* Ni2VSe4 (space group Cm): r²SCAN largest atomic moment 1.42 μB, magnetisation 0.13 T, size of the spin polarisation at Fermi level 53 %
* KFe7O11 (space group R-3m): r2SCAN+U largest atomic moment 3.96 μB, magnetisation 0.54 T, lead of parallel spins over the best other order -245 meV per magnetic atom
* Eu8O9Br2 (space group P-3m1): GGA-PBE largest atomic moment 6.48 μB, magnetisation 0.00 T, size of the spin polarisation at Fermi level 0.0 %
* Y2URu2 (space group Pbam): r²SCAN (remark: the magnetic order is undecided) largest atomic moment 0.61 μB, magnetisation 0.12 T, size of the spin polarisation at Fermi level 14 %
* Mn2FeF6 (space group C2/m): r2SCAN+U largest atomic moment 4.26 μB, magnetisation 0.62 T, lead of parallel spins over the best other order -24 meV per magnetic atom
* Li2MnSn (space group P4/nmm): r²SCAN largest atomic moment 4.10 μB, magnetisation 0.00 T, lead of parallel spins over the best other order -199.5 meV per magnetic atom
* fluorite-type gadolinium dihydride: GGA-PBE largest atomic moment 6.81 μB, magnetisation 0.00 T, size of the spin polarisation at Fermi level 0.0 %, lead of parallel spins over the best other order -9 meV per magnetic atom
* K2ZnCrF6 (space group P4/mmm): r2SCAN+U largest atomic moment 3.15 μB, magnetisation 0.00 T, lead of parallel spins over the best other order -5 meV per magnetic atom
* LiTiVF6 (space group C2/c): r²SCAN largest atomic moment 2.24 μB, magnetisation 0.00 T, lead of parallel spins over the best other order -1 meV per magnetic atom
* CoFe2S6 (space group P-1): r2SCAN+rVV10 largest atomic moment 1.03 μB, magnetisation 0.09 T, size of the spin polarisation at Fermi level 100 %, lead of parallel spins over the best other order 22.7 meV per magnetic atom
* MgCoFe4O8 (space group R3m): r2SCAN+U largest atomic moment 3.95 μB, magnetisation 0.55 T, lead of parallel spins over the best other order -159 meV per magnetic atom
* lithium iron sulfide (Li2FeS2) (space group P3m1): GGA-PBE largest atomic moment 2.87 μB, magnetisation 0.00 T, size of the spin polarisation at Fermi level 0.0 %, lead of parallel spins over the best other order -161 meV per magnetic atom